Simulation summary

With GGA-PBEsol, we obtain for thortveitite-type zinc pyrovanadate (+3% biaxial strain in the (010) plane, other dimensions held) an effective mass of electrons of 1.29 mₑ.